We ran TASK on near-interfacial V_O in an amorphous Al2O3/In3GaZn2O8 bilayer, both layers amorphous (0.4 Å into the amorphous Al2O3 from interface 1, at a site bonded to 3 Al) (remark: one site in one model; shallow levels aren't counted; a lower structure may be missing) and found that its stable charge across the gap of amorphous In3GaZn2O8 is 2 e. We ran transition-state theory on optB88-vdW//r²SCAN+rVV10 on the reaction O-H* + Ru(chd)(CO)3 → O-Ru(CO)3(chd·H)* (Ru(chd)(CO)3 = tricarbonyl(1,3-cyclohexadiene)ruthenium) at a full inhibitor layer of bis(dimethylamino)dimethylsilane (bound by SiMe2(NMe2)2 + H* → SiC4H12N* + C2H7N; 0.7 per nm²) on SiOCH, modeled as methylated amorphous SiO2 with 2.8 Si-CH3 and 1.4 OH per nm² (1.45 nm² cell, gas at 10 Pa) (remark: not checked against measurements; from a constrained structure, not a true saddle; one patch of a glass that a learned potential made; the slab may have a lower form; with estimated vibrations) and found that its log10 of the rate constant of the reaction from the adsorbed state in s⁻¹ (250 °C) is -20.1. When the reaction Ru(EtCp)2 → C14H17Ru* + H* (by C-H scission; Ru(EtCp)2 = bis(ethylcyclopentadienyl)ruthenium) at a full inhibitor layer of butanethiol (bound by BuSH + OH* → C4H9S* + H2O; 5.7 per nm²) on OH-terminated wz-CoO(0001), 5.7 bridge-bonded OH per nm², a model for cobalt's native oxide (1.40 nm² cell, gas at 10 Pa) is calculated with transition-state theory on r²SCAN+rVV10 (remark: not checked against measurements; from a constrained structure, not a true saddle; with estimated vibrations), the Arrhenius activation energy of the reaction from the adsorbed state (250 °C) is 6.37 eV, the log10 of the prefactor of the reaction from the adsorbed state in s⁻¹ (250 °C) is 13.2, the log10 of the rate constant of the reaction from the adsorbed state in s⁻¹ (250 °C) is -48.2 and the log10 of the reaction probability per collision (250 °C) is -62.6. When an unsupported 5-cation-layer (111) slab cleaved from ferroelectric o-ZrO2 (Pca21) (polar axis c, with 4 HF taken up on each face per 46 Å² cell) is calculated with r²SCAN+rVV10 (remark: not checked against measurements), the change from the bulk in the spacing between cation layers 1 and 2 (counted from the polarization's positive face) is 3.2 %, the change from the bulk in the spacing between cation layers 2 and 3 (counted from the polarization's positive face) is 0.2 %, the change from the bulk in the spacing between cation layers 3 and 4 (counted from the polarization's positive face) is 0.7 % and the change from the bulk in the spacing between cation layers 4 and 5 (counted from the polarization's positive face) is 0.2 %.